We ran r2SCAN with spin–orbit coupling on RbHgBrCl2 in Cmcm and found that its VB spin splitting is 0.00 meV, its VB spin-splitting coefficient α is 0.00 eV Å, its spin splitting of the conduction band is 0.00 meV and its conduction-band spin-splitting coefficient α is 0.00 eV Å.
When the 151Eu Mössbauer spectrum of Eu3Si2As4 in P21/c is calculated with r2SCAN+rVV10, the average Mössbauer isomer shift (IS) referenced to EuF3 is -9.7 mm/s.